{"compound": "InP (F-43m) with Mn on 3.12% of the In sites (6.1×10²⁰ cm⁻³)", "system": "periodic array of neutral dopants, at the undoped r2SCAN+rVV10 lattice, site symmetry -43m, no spin-orbit coupling", "method": "r2SCAN meta-GGA", "remark": "not checked against measurements", "mean energy of the minority-spin Mn d level in the conduction band (above the valence band edge) [eV]": 2.06, "bottom of the minority-spin Mn d level in the conduction band (above the valence band edge) [eV]": 1.82, "top of the minority-spin Mn d level in the conduction band (above the valence band edge) [eV]": 2.83, "filling of the minority-spin Mn d level in the conduction band [%]": 0.0, "share on Mn of the minority-spin Mn d level in the conduction band [%]": 53}
{"compound": "InGaZnO4 (R3m) with Mn on 11.1% of the In sites (1.4×10²¹ cm⁻³)", "system": "crystal with Ga and Zn in separate layers, periodic array of neutral dopants, at the undoped r2SCAN lattice, no spin-orbit coupling", "method": "HSE06 on r2SCAN geometries", "remark": "not checked against measurements", "mean energy of the minority-spin Mn d level in the conduction band (above the valence band edge) [eV]": 5.88, "bottom of the minority-spin Mn d level in the conduction band (above the valence band edge) [eV]": 5.27, "top of the minority-spin Mn d level in the conduction band (above the valence band edge) [eV]": 6.99, "filling of the minority-spin Mn d level in the conduction band [%]": 0.0, "share on Mn of the minority-spin Mn d level in the conduction band [%]": 68}